Calculated properties

* PdNi4 (C2/m), (100) surface, 10.8 Å film: PET-OMat-S (machine-learned potential) surface energy γ 2.0 J m⁻²
* zinc blende cadmium(II) oxide, neutral vacant Cd site (Va<sub>Cd</sub>), 32-atom cell: r²SCANh computed maximum bandgap in the neighbourhood of the Fermi energy 0.422 eV, computed HOMO-LUMO energy gap ΔE<sub>HL</sub> 0.000 eV, net spin magnetisation per cell 2 Bohr magnetons, largest on-site spin moment 0.348 Bohr magnetons; vs expt.: undoped CdO (Fm-3m): optical gap 2.2 eV